orthorhombic MoN (molybdenum mononitride) in Pnma, niobium diffusing by the vacancy mechanism, replacing molybdenum, paired with a molybdenum vacancy, with b < c < a by PBEsol on r²SCAN geometries (remark: not checked against measurements; the perfect host can distort, which makes this less sure) => solute–vacancy binding energy (positive = attractive) 0.16 eV
aqueous [Co(C4H3O6)(H2O)3], octahedral, singlet, ligand bound by 1 alcohol O and 2 carboxyl O, protonated at alcohol O; ligand, in any protonation state: L-tartrate by ωB97M-V/SMD//B3LYP-D4 with no outer waters => WBI for Co–O (ligand alcohol donor) 0.57, lowest Co–O(carboxyl) Wiberg bond index 0.42, highest Co–O(carboxyl) Wiberg bond order 0.45, smallest WBI between Co and a coordinated water molecule 0.23, highest Wiberg bond index (WBI) between Co and a coordinated water molecule 0.28
Sb₂Te₃ (antimony telluride), Te primary knock-on atom (PKA), tetradymite structure, recoil atom with 6 Sb bonds, 140-atom supercell at 0 K, r2SCAN+rVV10 equilibrium lattice, kicked along [0.61 -1 0.39 -0.08], 37° off the nearest bond, line of flight 1.6 Å from the Te atom 4.0 Å ahead, one trajectory, recoil energy 20.6 eV by r²SCAN molecular dynamics => kinetic energy of the primary knock-on atom at 7.03 fs 20.27 eV, kinetic energy of the primary knock-on atom at 11.11 fs 19.76 eV, kinetic energy of the primary knock-on atom at 17.35 fs 18.39 eV, kinetic energy of the primary knock-on atom at 23.87 fs 16.20 eV, kinetic energy of the primary knock-on atom at 35.93 fs 12.06 eV, kinetic energy of the primary knock-on atom at 52.87 fs 8.45 eV
amorphous GeSe, reaction Ge-Ge + H2 → Ge-H + H-Ge of one molecule with one Ge-Ge bond, mean over 3 typical bonds by r²SCAN on r²SCAN+rVV10 geometries (remark: barely checked against measurements; a learned potential made the glass; probably about 0.2 eV too low, to judge by coupled cluster on molecules; many such bonds gave no path; a higher saddle may lie on the way; at some sites it includes a lasting rearrangement of the glass) => TS energy (relative to the isolated molecule and bare glass) 1.47 eV
bixbyite In2O3 in Ia-3, C on O's site next to W on In's site, in its lowest form at each charge by HSE06 (remark: not checked against measurements) => lowest eigenvalue of the elastic dipole tensor in charge state +1, with the Fermi level at the VBM (positive for lattice expansion) -2.6 eV, elastic dipole tensor, middle principal component, q = +1, EF at VBM, positive if the defect expands the lattice -1.6 eV, elastic dipole tensor, max. principal value (q = +1, EF at VBM, > 0 for expansion) 0.5 eV
polar orthorhombic (Pca21) Hf0.5Zr0.5O2 with Mg on 6.25% of the cation sites and compensating vacancies on 3.12% of the O sites, (001) film at 0% biaxial strain, one quasi-random Hf15Zr15Mg2O62 cell, uniform polarization reversal with oxygen crossing the cation planes, through Pbcm by HSE06 on r²SCAN+rVV10 geometries (remark: not checked against measurements) => switching barrier Eb 183.4 meV per formula unit
the aqueous cleavage of the Nb-N bond of NbO(OH)2-NHNbO(OH)2 (a cluster model of the oxidised surface of a nitride of Nb) by HF, 3 further explicit waters, etchant at 1 mol/L, a path on which the metal first binds the new group by r²SCAN-D4/SMD//B3LYP-D4 (remark: this method missed its lab check; the metal has fewer neighbors than in many solids, so may react far more easily than its film; the metal may hold too few waters; ωB97M-V's barriers on metals are below measured ones; forms with a further bridge, which can be much lower, were left out) => largest free energy barrier at 25 °C measured from the reactants or any preceding minimum 27.8 kJ mol⁻¹, log10 of the Eyring rate constant per bond (s⁻¹) at 25 °C and 1 M etchant 7.9
diamond cubic silicon in Fd3̄m, Ge_Si-Au_Si complex, charge 0, spin 3/2, about C3v symmetry, nucleus: Si with 3 Si at 2.34 Å and 1 Au at 2.42 Å, 2.42 Å from the atom with the most spin, mean of 3 alike by r²SCAN on HSE06 geometries (remark: the ground state is unsure; the isotropic part lacks core polarization) => isotropic part of the ²⁹Si hyperfine tensor -35.4 MHz, axial component b of the ²⁹Si hyperfine tensor (A∥ = a + 2b) -10.7 MHz